Calculated properties

Calculations on Sr2AlNbO6 (Fm-3m, cubic) with r2SCAN+D3(BJ)-ATM yield a formation energy of -3.34 eV per atom.

Calculations on Au2CuAl3 (P-3m1) with PBEsol yield a formation energy of -0.26 eV per atom.

With r²SCAN, we obtain for MgZrO3 (R32, rhombohedral) a formation energy of -3.32 eV per atom.

Calculations on LaZnIn2 (P4/mmm, tetragonal) with PBEsol yield a formation energy of -0.37 eV per atom.

Calculations on ordered Ga0.5Al0.5Sb (Pmc21, orthorhombic) with SCAN (remark: doubtful: it includes the strain energy of another functional's geometry) yield a formation energy of -0.18 eV per atom.

Calculations on In3GaAsP3 (R3m) with PET-OMat-S (machine-learned potential) yield a formation energy of -0.24 eV per atom.

Calculations on MnFe2Co (R-3m, rhombohedral) with PBEsol (remark: doubtful) yield a formation energy of 0.04 eV per atom.

With WC, we obtain for Mg2Pb2Se3Te (Cm) (remark: doubtful: it includes the strain energy of another functional's geometry) a formation energy of -0.77 eV per atom.

Calculations on TiPt6Pd (P4/mmm) with MACE-MPA-0 (machine-learned potential) yield a formation energy of -0.49 eV per atom.

With BLYP, we obtain for Ti2Ir2RhPt3 (Fmmm, orthorhombic) (remark: doubtful: it includes the strain energy of another functional's geometry) a formation energy of -0.71 eV per atom.

Calculations on MgCd5Te6 (Pm, monoclinic) with r2SCAN+rVV10 (remark: doubtful: it includes the strain energy of another functional's geometry) yield a formation energy of -0.59 eV per atom.

With r²SCAN, we obtain for half-Heusler TiRhBi a formation energy of -0.60 eV per atom.